Simulation summary

Rb2CuBr2Cl4 (I4/mmm) | r²SCAN+rVV10 shifted to the HSE06 gap | calculated absorption onset relative to the band gap 0.51 eV | direct absorption onset at α = 10 μm⁻¹ 3.21 eV | coefficient of direct absorption for 589 nm light 0.29 per μm | ideal PCE at 0.5 μm absorber thickness (direct transitions only) 11.7 %